Computed values

With r²SCAN + spin-orbit coupling, we obtain for V5CrFe2 (I4/mmm) a MAE/V of 0.096 MJ/m³ and a magnetocrystalline anisotropy energy of 0.0076 meV per magnetic atom.
Calculations on (O2)RhF6 (P-1) with r²SCAN+rVV10 yield a formation energy per atom of -1.17 eV/atom.
With HSE06 + spin-orbit coupling, we obtain for valence-band holes in CaO5Ti2 (Pmmn) a peak relaxation-time-normalized power factor at 600 K of 33 ×10¹⁰ W/(m K² s) and a peak relaxation-time-normalized power factor at 900 K of 35 ×10¹⁰ W/(m K² s).
With hybrid DFT (HSE06), we obtain for CaPS4Tl (P21/m) a calculated smallest direct band-gap energy Eg,dir of 3.07 eV, a calculated SOC-corrected band gap of 2.91 eV and a calculated direct band gap with SOC of 2.98 eV.
Calculations on LiHg3 (P63/mmc) with DFT (r2SCAN) yield a lowest plasmon energy of 7.27 eV.
With r²SCAN+rVV10 with HSE06 band edges, we obtain for Fm-3m GeTe(100) on I4mm Pb2ZrTiO6(110) [perovskite (100)] a valence band lineup (GeTe measured from Pb2ZrTiO6) of 2.64 eV and a conduction band lineup (GeTe measured from Pb2ZrTiO6) of -0.21 eV.
Calculations on Hf3VTe8 (R-3m) with r²SCAN + spin-orbit coupling yield a MAE/V of 0.23 MJ/m³ and a magnetocrystalline anisotropy energy of 0.53 meV per magnetic atom.
Calculations on CuCrO2 (R-3m) with r²SCAN + spin-orbit coupling yield a MAE/V of 0.073 MJ/m³ and a magnetocrystalline anisotropy energy of 0.020 meV per magnetic atom.
With DFT (r2SCAN), we obtain for AgGeYb (P-62m) a lowest plasmon energy of 14.27 eV and a width of the hyperbolic frequency range of 0.00 eV.
Calculations on the 193Ir Mössbauer spectrum of Mg3MnIr2 (Fd-3m) with DFT (r2SCAN) yield a Mössbauer quadrupole splitting of iridium of -1.39 mm/s, an electric field gradient Vzz at Ir of -8.97 ×10²¹ V/m² and an electric field gradient asymmetry η at the iridium nucleus of 0.21.
Calculations on CoInRhSc (F-43m) with DFT (r2SCAN) yield a mean spins by Hirshfeld partitioning (Co) of 1.32 μB.
With DFT (r2SCAN), we obtain for Ir-193 Moessbauer spectrometry of Ca2IrO6Y (P21/c) a Mössbauer quadrupole splitting of iridium of 2.62 mm/s, an electric field gradient Vzz at Ir of 16.5 ×10²¹ V/m² and an electric field gradient asymmetry η at the iridium nucleus of 0.45.
With r²SCAN + spin-orbit coupling, we obtain for In2O6W (P42/mnm) a Seebeck coefficient along a at zero doping and T = 900 K of -457 μV K⁻¹ and a c-axis Seebeck coefficient αc (undoped, T = 900 K) of -1014 μV K⁻¹.
With hybrid DFT (HSE06), we obtain for a random alloy of Cd0.107Mg0.893SiAs2 (I-42d) a calculated band-gap bowing of 0.08 eV.
Calculations on Sr2PdZn3 (Pmm2) with DFT (r2SCAN) yield a VLT (10 nm film) of 40 %.
With DFT (r2SCAN), we obtain for Ir-193 Moessbauer spectrometry of B2CoIrSc (I-4m2) a Mössbauer quadrupole splitting of iridium of 3.32 mm/s, an electric field gradient Vzz at Ir of 21.5 ×10²¹ V/m² and an electric field gradient asymmetry η at the iridium nucleus of 0.00.
With r²SCAN + spin-orbit coupling, we obtain for MnO7P2 (P-1) a mL(Mn) with the spin axis along [0.13 1 0.35] of -0.017 μB and a mL(Mn) with the spin axis along [1 −0.09 0.03] of -0.017 μB.
Calculations on Ir-193 Moessbauer spectrometry of IrMg2Sn (P63/mmc) with DFT (r2SCAN) yield a Mössbauer quadrupole splitting of iridium of -0.89 mm/s, an electric field gradient Vzz at Ir of -5.75 ×10²¹ V/m² and an electric field gradient asymmetry η at the iridium nucleus of 0.00.
Calculations on C22H12N4 (P-1) with r²SCAN+rVV10 shifted to the HSE06 gap yield a refractive index at 589 nm of 3.58.
Calculations on a W vacancy defect (Vac_W) in BO9Tb3W (P63) (in the growth limit that most favours this defect) with r²SCAN with HSE06 band edges (remark: further charges may be stable) yield a midgap formation energy of 6.47 eV.
Calculations on BiGaPt2Zr2 (I-42d) with DFT (r2SCAN) yield a m* (hole polaron) of 1.2 m₀.
With DFT (r2SCAN), we obtain for tetragonal YC2 (I4/mmm) (at 600 K) a median relaxation time of heat-carrying phonons along the highest-κ direction of 6.4 ps.
Calculations on the cubic MgSe(100)/tetragonal BiOF(001) heterojunction with r²SCAN+rVV10 with HSE06 band edges (remark: this method missed its lab check) yield a conduction band lineup (MgSe measured from BiOF) of 1.44 eV.
Calculations on a-Co57B31Sc12 with DFT (r2SCAN) (remark: a learned potential made the glass; the density missed its lab check) yield a mean coordination by solid-angle shells of 11.635 and a mean bond length by solid-angle shells of 2.422 Å.
Calculations on antisite Pd on the La sublattice (Pd_La) in LaO6PdSb (P312) with r²SCAN with HSE06 band edges yield a (2-/3-) CTL below the CBM of 0.31 eV.
Calculations on CdSe5Zn4 (R3m) with r²SCAN + spin-orbit coupling yield a Seebeck coefficient along a at zero doping and T = 600 K of -717 μV K⁻¹ and a c-axis Seebeck coefficient αc (undoped, T = 600 K) of -1143 μV K⁻¹.
With r²SCAN + spin-orbit coupling, we obtain for CoLaSrY2 (P4/mmm) an orbital moment μL of Y for spins parallel to the c axis of -0.010 μB, an orbital moment of Y for a-axis magnetisation of -0.006 μB and an orbital moment of Co for a-axis magnetisation of 0.039 μB.
Calculations on Fe2GaInIr2Ti2 (P-4m2) with DFT (r2SCAN) yield an electric field gradient Vzz at Ir of -1.56 ×10²¹ V/m², an electric field gradient asymmetry η at the iridium nucleus of 0.54, a magnitude of e²qQ/h at the Ir site of 30.7 MHz and a highest Ir NQR frequency of 16.1 MHz.
With r²SCAN+rVV10, we obtain for In4IrS2 (C2/m) an electric field gradient Vzz at Ir of -28.6 ×10²¹ V/m², an electric field gradient asymmetry η at the iridium nucleus of 0.18, a magnitude of e²qQ/h at the Ir site of 563 MHz and a highest Ir NQR frequency of 283 MHz.
Calculations on Au2Ga3Sr2 (C2/m) with DFT (r2SCAN) yield an electric field gradient Vzz at Au of 23.4 ×10²¹ V/m² and an electric field gradient asymmetry η at the gold nucleus of 1.
With DFT (r2SCAN), we obtain for O6Se2Zr (P21/c) (temp. 300 K) a phonon thermal conductivity of 1.4 W/m·K, an isotope-pure lattice thermal conductivity (LTC) of 1.4 W/m·K, a lattice thermal conductivity at a grain size of 100 nm of 1.3 W/m·K, a lattice thermal diffusivity αL of 0.73 mm²/s and an anharmonic linewidth/frequency (heat-capacity-weighted, %) of 3.8.
With r²SCAN+rVV10 with HSE06 band edges, we obtain for a Pd(100) contact to 1L-BiOI (remark: this method failed a lab check: a barrier's change between two contacts, against spectra) an n-SBH of -0.344 eV.